Computed values

crystal	case	theory	remark	result
perovskite SrHfO3:Na,F (1 Na_Sr + 1 F_O per 8 f.u.)	unstressed, most stable arrangement identified, Pm space group	r2SCAN+rVV10	not checked against measurements	Na-site ECoN 6.8; largest Na displacement magnitude u_max from ideal positions 0.14 Å; average distance from Hf to its bonded neighbors 2.074 Å; minimum first-shell bond length R_min of Hf 2.006 Å; Hf-site ECoN 5.9; largest Hf displacement magnitude u_max from ideal positions 0.09 Å
(La, Na) co-doped Ruddlesden-Popper Sr4Ti3O10 (2 La and 2 Na on Sr sites per 2 formula units)	lowest arrangement found, stress-free, space group Pc	r2SCAN+rVV10	not checked against measurements; the Ruddlesden-Popper cell can't hold tilts that may lower it; its symmetry isn't settled	Na-site ECoN 7.8; largest Na displacement magnitude u_max from ideal positions 0.12 Å; average distance from La to its bonded neighbors 2.632 Å; minimum first-shell bond length R_min of La 2.466 Å; La-site ECoN 10.2; largest La displacement magnitude u_max from ideal positions 0.13 Å